Calculated properties

With HSE, we obtain for an N dangling bond (backed by two Si) with added F near the interface of Si3N4 on the polar faces of GaN (1.8 Å into the amorphous Si3N4 from interface 2, the N face, (000-1), of GaN against Si3N4) (remark: one site in one model; the passivant doesn't stay bonded at the defect; the defect moves or rebonds away from this site; this method missed its lab check) an isotropic N-14 hyperfine coupling of the atom with the most spin (charge state -1) of 29.7 MHz.